formula & space group & case & method & remark & result \\
\hline
SrAu2Ge2 & Cmme & As-for-Ge substitution (4-fold site), 1 out of 12 & PBEsol & - & density of states within about 0.4 eV of the Fermi level 0.389 states/eV per atom \\
In3AlN2As2 & Cm & Ge-for-In substitution (next to 1 N), 1 out of 12 & HSE06 & - & density of states within about 0.4 eV of the Fermi level 0.070 states/eV per atom \\
rock-salt InSe & Fm-3m & Gd substituting for In, 1 in 16 & r²SCAN & - & density of states within about 0.4 eV of the Fermi level 0.398 states/eV per atom; spin polarisation near the Fermi level 0.58 %; net spin moment of the cell 7.143 μB; largest spin moment on one atom 6.777 μB \\
L21 NbRu2Al & - & Ag-for-Al substitution, 25% Ag doping & LDA+SOC & - & density of states within about 0.4 eV of the Fermi level 0.565 states/eV per atom \\
Sr2Pt3InGe4 & P-4m2 & - & SCAN+rVV10 & - & density of states within about 0.4 eV of the Fermi level 0.400 states/eV per atom \\
Ta6Nb2CN3 & P2/m & neutral Ta vacancy defect (site 3 of 3), 24-atom simulation cell & r²SCAN & - & density of states within about 0.4 eV of the Fermi level 0.400 states/eV per atom \\
Mg2Ir2Ga & P4/mbm & - & HSE06 & - & density of states within about 0.4 eV of the Fermi level 0.166 states/eV per atom \\
Pd2InS3 & P-3m1 & Pb-for-In substitution, 1 out of 6 & r²SCAN & - & density of states within about 0.4 eV of the Fermi level 0.439 states/eV per atom \\
NiCuAl2 & Fm-3m & Zn-for-Cu substitution, 1 out of 8 & SG4 & - & density of states within about 0.4 eV of the Fermi level 0.231 states/eV per atom \\
LaTiO3 & P-1 & neutral La vacancy defect, 30-atom simulation cell & r²SCAN & doubtful: the average over energy may be far from the value at the Fermi level itself, and can even change the other way & density of states within about 0.4 eV of the Fermi level 0.158 states/eV per atom \\
Pd13Te3 & Fd-3m & - & HISS & - & density of states within about 0.4 eV of the Fermi level 0.402 states/eV per atom \\
Pt2Al3 & P-3m1 & Zr-for-Al substitution (6-fold site), 1 out of 18 & HSE06 & - & density of states within about 0.4 eV of the Fermi level 0.193 states/eV per atom \\